Calculated properties

A Ga atom (bonded to 5 O; 2.93 Å from the defect) at interstitial H (charge -1; as H on metal; nearest metals Zn at 1.6 Å, In at 2.1 Å, Ga at 2.3 Å, Ga at 2.9 Å and Ga at 3.0 Å) in a-InGaZnO₄ obtained at a quenching rate of 270 K ps⁻¹ was studied in DFT (r2SCAN) (remark: not checked against measurements; a learned potential made the glass; usually not the lowest form at this charge; without the cell's charged background, about 0.2 eV higher per unit of positive charge; with the core hole its sign may differ), where its initial-state Ga 1s binding-energy shift (relative to its element's mean in the defect-free film) equals 0.09 eV and its initial-state Ga 1s binding-energy shift (relative to the same atom without the defect) equals -0.22 eV.